Formula & Space group & Method & Magnetization M [μ_B/atom] \\
\hline
vanadium(IV) sulfide & R3̄m & HISS & 0.33 \\